Computed values

Compound & Space group & System & Functional & Lattice thermal conductivity within one 100 nm grain (a) [W/(m K)] & Lattice thermal conductivity within one 100 nm grain (b) [W/(m K)] & Lattice thermal conductivity within one 100 nm grain (c) [W/(m K)] \\
\hline
MgMnSe$_2$ (magnesium manganese selenide) & No. 115 & at 300 K & r2SCAN+rVV10 & 6.2 & 6.2 & 5.6 \\
CdAs$_2$O$_6$ & No. 162 & at 300 K & DFT (r2SCAN) & 11 & 11 & 4.1 \\
SrSc$_2$O$_4$ (strontium scandium oxide) & No. 63 & at 300 K & DFT (r2SCAN) & 9.0 & 4.1 & 4.6 \\
MnIn$_2$F$_8$ (manganese indium fluoride) & No. 12 & at 300 K & r2SCAN+U & 2.8 & 2.2 & 1.8 \\
beta-ReCl$_4$ & - & at 300 K & r2SCAN+rVV10 & 1.6 & 0.40 & 0.49 \\
SrHgO$_2$ (strontium mercury oxide) & No. 166 & at 300 K & DFT (r2SCAN) & 5.3 & 5.3 & 8.9 \\
MnOF & No. 92 & at 600 K & r2SCAN+U & 4.2 & 4.2 & 5.8 \\
BaMnTeO$_6$ & No. 149 & at 300 K & r2SCAN+U & 7.2 & 7.2 & 3.0 \\
ZnSnAs$_2$ (zinc tin arsenide) & No. 115 & at 300 K & r2SCAN+rVV10 & 8.9 & 8.9 & 6.9 \\
Cu$_2$ZrTe$_2$S & No. 12 & at 300 K & DFT (r2SCAN) & 1.3 & 2.8 & 0.89 \\
Ba2Hf3O8 & C2/m & at 300 K & DFT (r2SCAN) & 2.5 & 3.6 & 4.2 \\
LiAg$_3$Ir$_2$O$_6$ (lithium silver iridium oxide) & No. 12 & at 300 K & DFT (r2SCAN) & 2.9 & 2.4 & 4.2 \\